DFT results

| crystal | case | theory | distance from the Cl solute to the nearest W atom [Å] | Bader charge on the Cl solute atom [e] | site volume of the Cl solute from Voronoi tessellation [Å3] |
|---|---|---|---|---|---|
| chlorine at the Σ5 (210)[001] symmetric tilt grain boundary in bcc tungsten | most favorable segregation site, 1 solute per 0.90 nm² | r2SCAN | 2.44 | -0.88 | 16.3 |